Computed values

CaLaAsSe (R3m) by PBEsol => Debye temperature derived from elastic moduli 288.7 K
KNa3H4 (Pm-3m) by LDA => Debye temperature derived from elastic moduli 456.9 K
Li$_3$PS$_3$O (Cm) by MACE-MPA-0 (machine-learned potential) => Debye temperature derived from elastic moduli 395.5 K
KAg$_3$ZrSeS$_3$ (R3m) by MACE-MPA-0+D3(BJ) (machine-learned potential) => Debye temperature derived from elastic moduli 160.3 K
ordered HgS$_{0.75}$Te$_{0.25}$ (Pmn2$_1$) by Stillinger-Weber (force field) => Debye temperature derived from elastic moduli 182.2 K
Ni5Cu2 (C2/m) by EAM (force field) => Debye temperature derived from elastic moduli 446.6 K
Zr$_8$Ga$_4$B$_3$C (R$\bar{3}$m) by PET-OMAD-S (machine-learned potential) => Debye temperature derived from elastic moduli 404.8 K
SrMgSe2 (R-3m) by PBEsol+D3 => Debye temperature derived from elastic moduli 310.0 K